compound, symmetry, case, measured, theory, result
monoclinic potassium manganese oxide K2Mn5O10, C2/m, transition: Curie, -, "PBE+U linear response, mean field", TC^MFA (linear response) 244 K
rhombohedral nickel iron oxide Ni3Fe3O8, R-3m, transition: Curie, -, "r²SCAN linear response, mean field", TC^MFA (linear response) 1079 K
hexagonal cesium iron oxide CsFeO2, P6_3mc, transition: Curie, -, "r²SCAN linear response, mean field", TC^MFA (linear response) 1661 K
cubic manganese platinum antimonide MnPtSb, F-43m, transition: Curie, -, "PBE linear response, mean field", TC^MFA (linear response) 964 K
cubic zinc manganese selenide ZnMn2Se4, Fd-3m, transition: Curie, -, "PBE linear response, mean field", TC^MFA (linear response) 302 K
yttrium iron garnet (Y3Fe5O12), -, transition: Curie, "Y3Fe5O12 (amorphous): Curie-Weiss temperature = -500 K (roller-quenched flakes, under 3% crystalline, magnetic susceptibility)", r²SCAN+U linear response, TC^MFA (linear response) 700 K; Weiss constant θ from linear-response Jij -787 K; Dsw (linear response) 627 meV Å²
double perovskite Sr2CrMoO6, Fm-3m, transition: Curie, -, "PBE linear response, mean field", TC^MFA (linear response) 595 K
FeCo3NiAl3, R-3m, transition: Curie, -, "PBE linear response, mean field", TC^MFA (linear response) 845 K